DFT results

| formula | symmetry | system | method | HSE06 refractive index at 589 nm (for photon energies below the direct gap) | birefringence Δn at 589 nm from the HSE06 band structure (for a photon energy below the direct gap) |
|---|---|---|---|---|---|
| Zr3GeO8 | I-42m, no. 121 | wavelength: 589 | HSE06 with independent particles, at 589 nm | 2.08 | 0.067 |
| Ba4H6O | P63mc | wavelength: 589 | HSE06 with independent particles, at 589 nm | 1.92 | 0.015 |